InAl₂P₃ [Cc, no. 9], (010) face, 11.9 Å film / PBEsol / electron affinity χ: 4.3 eV